First-principles data

PET-MAD-S 1.6 (machine-learned potential) run on orthorhombic Ir3Zn (space group No. 65) finished: formation energy from the elements = -0.05 eV atom⁻¹
rMS-RPBEl run on tetragonal TaAu (space group No. 123) finished: formation energy from the elements = -0.12 eV atom⁻¹
PBEsol run on LiBa4CuC2O10 (space group I-42m) finished: formation energy from the elements = -2.21 eV atom⁻¹
HSE06 run on tetragonal SrMgSn2Al (space group No. 119) (remark: doubtful: it includes the strain energy of another functional's geometry) finished: formation energy from the elements = -0.34 eV atom⁻¹
PBEsol run on rhombohedral nickel subsulfide finished: formation energy from the elements = -0.47 eV atom⁻¹; vs observed: formation enthalpy = -47.5 kcal/mol (298 K, H2-H2S equilibrium)
PET-OMat-S (machine-learned potential) run on half-Heusler NbIrGe finished: formation energy from the elements = -0.59 eV atom⁻¹
r²SCAN run on rhombohedral LaCa (space group No. 166) finished: formation energy from the elements = 0.08 eV atom⁻¹
r²SCAN run on Ta3GeAs5 (space group C2) finished: formation energy from the elements = -0.08 eV atom⁻¹
r²SCAN+D3(BJ) run on trigonal Mg2Hg2SSe3 (space group No. 156) finished: formation energy from the elements = -0.86 eV atom⁻¹
PBEsol run on AsGaO2S (space group P4mm) finished: formation energy from the elements = -1.03 eV atom⁻¹
MS2 run on monoclinic ScInAl2N4 (space group No. 10) finished: formation energy from the elements = -1.05 eV atom⁻¹
LAK run on KNaO6At2 (space group R3) (remark: doubtful: it includes the strain energy of another functional's geometry) finished: formation energy from the elements = -1.18 eV atom⁻¹
PBEsol run on tetragonal ZrNi2Cu (space group No. 119) finished: formation energy from the elements = -0.34 eV atom⁻¹
r²SCAN run on tetragonal LaTiPt2Zn (space group No. 119) finished: formation energy from the elements = -0.94 eV atom⁻¹
rev-vdW-DF2 run on tetragonal Mg3Cd2ZnTe6 (space group No. 115) (remark: doubtful: it includes the strain energy of another functional's geometry) finished: formation energy from the elements = -0.63 eV atom⁻¹
PET-OMat-S (machine-learned potential) run on chalcopyrite GaAlN2 finished: formation energy from the elements = -0.98 eV atom⁻¹
r²SCAN run on monoclinic Ag2HgSiSeTe3 (space group No. 8) finished: formation energy from the elements = -0.18 eV atom⁻¹
LDA run on MoAl (space group Cmmm) finished: formation energy from the elements = -0.13 eV atom⁻¹
vdW-DF-C09 run on rhombohedral BaIr2Pd (space group No. 160) (remark: doubtful: it includes the strain energy of another functional's geometry) finished: formation energy from the elements = -0.09 eV atom⁻¹
LDA run on tetragonal RhIn2 (space group No. 140) (remark: doubtful: it includes the strain energy of another functional's geometry) finished: formation energy from the elements = -0.35 eV atom⁻¹
HSE06 run on orthorhombic W2VB4 (space group No. 71) finished: formation energy from the elements = -0.54 eV atom⁻¹
HSE06 run on rhombohedral CuTaO3 (space group No. 167) finished: formation energy from the elements = -2.14 eV atom⁻¹
MACE-MPA-0 (machine-learned potential) run on tetragonal NbTiGe (space group No. 139) finished: formation energy from the elements = -0.52 eV atom⁻¹
RPA@r²SCAN run on tetragonal IrPt2Sn (space group No. 123) finished: formation energy from the elements = -0.30 eV atom⁻¹